the Boltzmann equation for a metal (on r²SCAN's electron-phonon coupling, with PBEsol's spin-orbit correction) predicts that Hf2InP [P6_3/mmc, No. 194] (spin-orbit: if heavy) has a phonon-limited electrical resistivity at 300 K of 31.03 uOhm cm, a ρph(300 K) along the best-conducting direction (r2SCAN, SOC-corrected where applicable) of 23.38 uOhm cm, a ratio of worst-direction to best-direction resistivity in r2SCAN, after any SOC correction of 1.59, an electron mean free path λ at 300 K (r2SCAN, with any SOC correction) of 9.9 nm, a Drude relaxation time at 300 K (r2SCAN, with any spin-orbit correction) of 17.3 fs and a 300 K resistivity of 8-nm-wide square nanowires from r2SCAN, corrected for spin-orbit interaction where applicable of 37.1 uOhm cm. the Boltzmann equation for a metal (on r²SCAN's electron-phonon coupling, with PBEsol's spin-orbit correction) gives Ti2ReSi6 [C222] (spin-orbit: if heavy) a phonon-limited electrical resistivity at 300 K of 32.77 uOhm cm, a ρph(300 K) along the best-conducting direction (r2SCAN, SOC-corrected where applicable) of 24.32 uOhm cm, a ratio of worst-direction to best-direction resistivity in r2SCAN, after any SOC correction of 1.93, an electron mean free path λ at 300 K (r2SCAN, with any SOC correction) of 7.7 nm, a Drude relaxation time at 300 K (r2SCAN, with any spin-orbit correction) of 14.9 fs and a 300 K resistivity of 8-nm-wide square nanowires from r2SCAN, corrected for spin-orbit interaction where applicable of 38.2 uOhm cm. phonons alone in PBEsol, with the spins held in order, at 300 K gives WMn3B4 [Cmc2_1, No. 36] a phonon-limited electrical resistivity at 300 K of 51.34 uOhm cm and a phonon-limited electron MFP at 300 K of 3.2 nm. phonons alone in PBEsol, with the spins held in order, at 300 K gives Ni3Pt [P6_3/mmc, No. 194] a phonon-limited electrical resistivity at 300 K of 3.84 uOhm cm and a phonon-limited electron MFP at 300 K of 42.8 nm. the Boltzmann equation for a metal (on r²SCAN's electron-phonon coupling, with PBEsol's spin-orbit correction) gives ordered Hf2In0.5Ga0.5C [P-6m2, No. 187] (spin-orbit: if heavy) a phonon-limited electrical resistivity at 300 K of 16.42 uOhm cm, a ρph(300 K) along the best-conducting direction (r2SCAN, SOC-corrected where applicable) of 11.53 uOhm cm, a ratio of worst-direction to best-direction resistivity in r2SCAN, after any SOC correction of 9.38, an electron mean free path λ at 300 K (r2SCAN, with any SOC correction) of 12.2 nm, a Drude relaxation time at 300 K (r2SCAN, with any spin-orbit correction) of 18.0 fs and a 300 K resistivity of 8-nm-wide square nanowires from r2SCAN, corrected for spin-orbit interaction where applicable of 20.1 uOhm cm. phonons alone in r²SCAN, at 300 K gives Ti2CH2 [P-3m1, No. 164] (spin-orbit: if heavy) a phonon-limited electrical resistivity at 300 K of 8.02 uOhm cm and an electron mean free path λ at 300 K (r2SCAN, with any SOC correction) of 24.9 nm. the Boltzmann equation for a metal (on r²SCAN's electron-phonon coupling, with PBEsol's spin-orbit correction) predicts that ScPd2Au [P4/mmm, No. 123] (spin-orbit: if heavy) has a phonon-limited electrical resistivity at 300 K of 15.67 uOhm cm, a ρph(300 K) along the best-conducting direction (r2SCAN, SOC-corrected where applicable) of 12.32 uOhm cm, a ratio of worst-direction to best-direction resistivity in r2SCAN, after any SOC correction of 1.47, an electron mean free path λ at 300 K (r2SCAN, with any SOC correction) of 40.8 nm, a Drude relaxation time at 300 K (r2SCAN, with any spin-orbit correction) of 43.1 fs and a 300 K resistivity of 8-nm-wide square nanowires from r2SCAN, corrected for spin-orbit interaction where applicable of 31.6 uOhm cm. phonons alone in PBEsol, with the spins held in order, at 300 K gives Co2Cu [Immm] a phonon-limited electrical resistivity at 300 K of 2.54 uOhm cm and a phonon-limited electron MFP at 300 K of 54.3 nm. the Boltzmann equation for a metal (on r²SCAN's electron-phonon coupling, with PBEsol's spin-orbit correction) predicts that Li2AuSn [F-43m] (spin-orbit: if heavy) has a phonon-limited electrical resistivity at 300 K of 11.27 uOhm cm, a ρph(300 K) along the best-conducting direction (r2SCAN, SOC-corrected where applicable) of 11.27 uOhm cm, a ratio of worst-direction to best-direction resistivity in r2SCAN, after any SOC correction of 1.00, an electron mean free path λ at 300 K (r2SCAN, with any SOC correction) of 11.5 nm, a Drude relaxation time at 300 K (r2SCAN, with any spin-orbit correction) of 10.2 fs and a 300 K resistivity of 8-nm-wide square nanowires from r2SCAN, corrected for spin-orbit interaction where applicable of 25.4 uOhm cm. phonons alone in PBEsol, with the spins held in order, at 300 K predicts that Fe5Co3 [Im-3m, No. 229] has a phonon-limited electrical resistivity at 300 K of 2.77 uOhm cm and a phonon-limited electron MFP at 300 K of 54.2 nm. phonons alone in r²SCAN, at 300 K predicts that In2PS [P-6m2, No. 187] (spin-orbit: if heavy) has a phonon-limited electrical resistivity at 300 K of 32.57 uOhm cm and an electron mean free path λ at 300 K (r2SCAN, with any SOC correction) of 7.6 nm. phonons alone in r²SCAN, at 300 K gives CaNi2Si2 [I4/mmm] (spin-orbit: if heavy) a phonon-limited electrical resistivity at 300 K of 13.15 uOhm cm and an electron mean free path λ at 300 K (r2SCAN, with any SOC correction) of 7.9 nm.